Calculated properties

InCu2ScO4 [C2/m, No. 12], +1.5% uniaxial strain along [001]; DFT (PBEsol); energy difference ΔE with respect to the unstrained lattice 1.120 meV/atom; uniaxial stress σ (positive in tension) 2.000 GPa
Zn3LuPAs2 [P-6m2, No. 187]; DFT-LDA; lattice parameter a 4.324 Å; c-axis lattice parameter 10.21 Å; mass per unit volume 5.540 g/cm³; average distance from each atom to its closest neighbor 2.354 Å; min. Lu–1NN distance 2.497 Å; maximum first-shell Lu–neighbour separation r_max 2.497 Å
InAl5P6 [P3m1]; DFT (PBEsol); lowest optical phonon frequency at Γ (imaginary shown as negative) 47.56 cm-1; mean electronic dielectric constant ε∞ 8.729; polarization-averaged long-wavelength refractive index 2.954
HfZrO4 [P-4m2], +1.6% biaxial strain in the (110) plane, other dimensions held; PET-OMAD-S (machine-learned potential); energy difference ΔE with respect to the unstrained lattice 7.488 meV/atom; ⟨σ∥⟩ (tension positive) 6.538 GPa